DFT results

PBEsol run on InGa2Al2P5 [No. 119], -4.5% isotropic strain within the (001) plane (remark: without LO-TO splitting) finished: ω_max(Γ) = 482 cm-1
PBEsol run on CaGa2Te4 [No. 111] (remark: without LO-TO splitting) finished: ω_max(Γ) = 231 cm-1
HSE06 run on Ba4RhAu [No. 12] (remark: without LO-TO splitting) finished: ω_max(Γ) = 98 cm-1
r²SCAN run on K2MgGeS4 [No. 121] (remark: without LO-TO splitting) finished: ω_max(Γ) = 404 cm-1
PBEsol run on Fe4Al3Ge [P4/mmm] (remark: without LO-TO splitting) finished: ω_max(Γ) = 355 cm-1
HSE06 run on MgZnLa2Al2 [No. 71] (remark: without LO-TO splitting) finished: ω_max(Γ) = 303 cm-1
LDA run on L10 NiFe [P4/mmm], +2.25% uniaxial strain along [110] (remark: without LO-TO splitting) finished: ω_max(Γ) = 301 cm-1
PET-OMat-S (machine-learned potential) run on Zr2Sn [No. 140] (remark: without LO-TO splitting) finished: ω_max(Γ) = 245 cm-1
PET-OMat-S+D3(BJ) (machine-learned potential) run on Al2WO6 [P-31m] (remark: without LO-TO splitting) finished: ω_max(Γ) = 848 cm-1
r²SCAN run on TaZn3 [I4/mmm] (remark: without LO-TO splitting) finished: ω_max(Γ) = 216 cm-1
PET-MAD-S 1.6 (machine-learned potential) run on ZrNbHg6 [No. 38] (remark: without LO-TO splitting) finished: ω_max(Γ) = 146 cm-1
PBEsol run on Nb2Ir2GaBi [No. 122] (remark: without LO-TO splitting) finished: ω_max(Γ) = 246 cm-1
PET-OMat-S (machine-learned potential) run on ZnCu2Al2Se6 [No. 1] (remark: without LO-TO splitting) finished: ω_max(Γ) = 347 cm-1
LDA run on CdHgZnTe3 [No. 156] (remark: without LO-TO splitting) finished: ω_max(Γ) = 204 cm-1
r²SCAN run on AuCrS2 [P2/c] (remark: not the ground state; without LO-TO splitting) finished: ω_max(Γ) = 397 cm-1
HSE06 run on MgTaRh2 [No. 123] (remark: doubtful: it relaxed to a cell whose proportions differ from the given one's by over 8%; without LO-TO splitting) finished: ω_max(Γ) = 320 cm-1
PET-OMat-S (machine-learned potential) run on RbCoCrF6 [No. 149] (remark: without LO-TO splitting) finished: ω_max(Γ) = 506 cm-1
SevenNet-l3i5 (machine-learned potential) run on Cs2La2OSe3 [No. 156] (remark: without LO-TO splitting) finished: ω_max(Γ) = 290 cm-1
PBEsol run on AuCu7 [No. 225] (remark: without LO-TO splitting) finished: ω_max(Γ) = 261 cm-1
r2SCAN+rVV10 run on CuGa2S4 [P-3m1] (remark: without LO-TO splitting) finished: ω_max(Γ) = 445 cm-1
PET-OMAD-S (machine-learned potential) run on In3N2Sb [P31m] (remark: without LO-TO splitting) finished: ω_max(Γ) = 518 cm-1
SevenNet-0 (machine-learned potential) run on Sc3Au2Al4 [C2/m] (remark: without LO-TO splitting) finished: ω_max(Γ) = 317 cm-1
SevenNet-l3i5 (machine-learned potential) run on CaCrIrGe2 [No. 119] (remark: without LO-TO splitting) finished: ω_max(Γ) = 255 cm-1
MACE-MPA-0 (machine-learned potential) run on GeSn6C [No. 160] (remark: without LO-TO splitting) finished: ω_max(Γ) = 423 cm-1
PET-OMat-S (machine-learned potential) run on MgZn3Se3Te [No. 38] (remark: without LO-TO splitting) finished: ω_max(Γ) = 272 cm-1
optPBE-vdW run on Au2CoSn [No. 225] (remark: not the ground state; without LO-TO splitting) finished: ω_max(Γ) = 119 cm-1
SevenNet-0 (machine-learned potential) run on ZrP12 [Fm-3m] (remark: without LO-TO splitting) finished: ω_max(Γ) = 419 cm-1
MACE-MPA-0 (machine-learned potential) run on SrSn2Sb2 [No. 166] (remark: without LO-TO splitting) finished: ω_max(Γ) = 132 cm-1
PBEsol run on MnRhNiIn [Pmmm] (remark: without LO-TO splitting) finished: ω_max(Γ) = 246 cm-1
rigid-ion Morse (force field) run on Sr6SnO8 [No. 225] (remark: without LO-TO splitting) finished: ω_max(Γ) = 614 cm-1
MACE-MPA-0 (machine-learned potential) run on FeAu8 [I4/mmm] (remark: without LO-TO splitting) finished: ω_max(Γ) = 128 cm-1
PET-OMat-S (machine-learned potential) run on Ta2Nb2CrN5 [P-6m2] (remark: without LO-TO splitting) finished: ω_max(Γ) = 654 cm-1